## BiCuO₂ (#12), holes in the valence band
r2SCAN + SOC results
remark: The undoped crystal's own electrons and holes change the coefficient by 10 μV/K or more up to 10¹⁹ per cm³ at 900 K, and the second set's often at heavier doping and lower temperature too. Those values, of which some even have their sign reversed, hang on the gap, and on giving electrons and holes the same relaxation time. r2SCAN usually makes a gap too narrow. HSE06 gives these bands a gap of 1.86 eV
Seebeck coefficient at room temperature and a carrier concentration of 1e+18 cm⁻³: 742 uV/K
Seebeck coefficient at room temperature and a carrier concentration of 1e+19 cm⁻³: 543 uV/K
Seebeck coefficient at room temperature and a carrier concentration of 1e+20 cm⁻³: 345 uV/K
Seebeck coefficient at room temperature and a carrier concentration of 1e+21 cm⁻³: 148 uV/K

## C₁₆H₆O₈Pb₂ (#12), holes in the valence band
r2SCAN + SOC results
Seebeck coefficient at room temperature and a carrier concentration of 1e+18 cm⁻³: 608 uV/K
Seebeck coefficient at room temperature and a carrier concentration of 1e+19 cm⁻³: 410 uV/K
Seebeck coefficient at room temperature and a carrier concentration of 1e+20 cm⁻³: 212 uV/K
Seebeck coefficient at room temperature and a carrier concentration of 1e+21 cm⁻³: 34 uV/K

## AgBiMo₂O₈ (#119), n-type conduction
HSE06 + SOC results
Seebeck coefficient at room temperature and a carrier concentration of 1e+18 cm⁻³: -609 uV/K
Seebeck coefficient at room temperature and a carrier concentration of 1e+19 cm⁻³: -412 uV/K
Seebeck coefficient at room temperature and a carrier concentration of 1e+20 cm⁻³: -225 uV/K
Seebeck coefficient at room temperature and a carrier concentration of 1e+21 cm⁻³: -84 uV/K

## As2Se3 (C2/m), holes
HSE06 + SOC results
Seebeck coefficient at room temperature and a carrier concentration of 1e+18 cm⁻³: 609 uV/K
Seebeck coefficient at room temperature and a carrier concentration of 1e+19 cm⁻³: 411 uV/K
Seebeck coefficient at room temperature and a carrier concentration of 1e+20 cm⁻³: 223 uV/K
Seebeck coefficient at room temperature and a carrier concentration of 1e+21 cm⁻³: 64 uV/K